Calculated properties

Within r2SCAN meta-GGA, monoclinic C14Cl9Pr14 (Pc, No. 7) is found to have a shortest C–C distance of 1.32 Å, a nearest-neighbour Pr–C distance of 2.41 Å and a nearest-neighbour Pr–Cl distance of 2.89 Å.
Within r2SCAN meta-GGA, orthorhombic Ga5Ir6Sc (Cmmm, No. 65) is found to have a L* value of 72, a redness (a*) of 3, a b* coordinate in CIELAB colour space of 1 and a CIELAB chroma of 4.
Within r2SCAN meta-GGA, monoclinic BeF6LuRb (P21/m, No. 11) is found to have a splitting of the top two valence bands of 0.00 eV.
Within r2SCAN meta-GGA, tetragonal AsPd2SnSr (P4/nmm, No. 129) is found to have a real relative permittivity (n² − k²) at 633 nm of -7.4 and an imaginary relative permittivity (2nk) at 633 nm of 9.9.
monoclinic I4NaPa (C2/m, No. 12) was studied in r2SCAN+rVV10, where its energy above the convex hull equals 48 meV per atom, its cohesive energy equals 3.49 eV per atom, its mass density equals 5.34 g cm⁻³ and its formation energy E_f calculated with spin–orbit coupling (SOC) equals -1.162 eV per atom.
Within r2SCAN meta-GGA, cubic F2Pd (Pa-3, No. 205) is found to have a mean Bader effective charge QB of Pd of 1.33 e and a mean Bader effective charge QB of F of -0.67 e.
Within r2SCAN meta-GGA, hexagonal F14Mg3Sr4 (P-62m, No. 189) is found to have a nearest-neighbour Mg–F distance of 1.94 Å and a nearest-neighbour Sr–F distance of 2.46 Å.
Within r2SCAN meta-GGA, the 99Ru Mössbauer spectrum of tetragonal PrRuSi (P4/nmm, No. 129) is found to have a Ru isomer shift δ (vs. Ru metal) of -0.26 mm/s, a Mössbauer quadrupole coupling of ruthenium of 0.41 mm/s, a zz component of the Ru electric-field-gradient tensor in its principal axis system of 5.23 ×10²¹ V/m² and a quadrupole asymmetry parameter for ruthenium of 0.00.